With r2SCAN, we obtain for Tc$_3$Ta$_5$ (P4/mmm) a Fermi-level DOS projected onto Ta 5d orbitals (per eV per Ta atom) of 0.25 and a Fermi-level DOS projected onto Tc 4d orbitals (per eV per Tc atom) of 0.16.
Calculations on Pt$_6$Mn$_2$B (Fm$\bar{3}$m) with r2SCAN yield a Fermi-level DOS projected onto Mn 3d orbitals (per eV per Mn atom) of 0.11, a Fermi-level DOS projected onto Pt 5d orbitals (per eV per Pt atom) of 0.45 and a Fermi-level DOS projected onto B 2p orbitals (per eV per B atom) of 0.15.
Calculations on CuNb2Se4 (P3m1) with r²SCAN+rVV10 yield a Fermi-level DOS projected onto Cu 3d orbitals (per eV per Cu atom) of 0.085, a Fermi-level DOS projected onto Nb 4d orbitals (per eV per Nb atom) of 1.10 and a Fermi-level DOS projected onto Se 4p orbitals (per eV per Se atom) of 0.13.
Calculations on Ba2SrPt9 (R-3m) with r2SCAN yield a Fermi-level DOS projected onto Ba 5d orbitals (per eV per Ba atom) of 0.14, a Fermi-level DOS projected onto Sr 4d orbitals (per eV per Sr atom) of 0.10 and a Fermi-level DOS projected onto Pt 5d orbitals (per eV per Pt atom) of 0.63.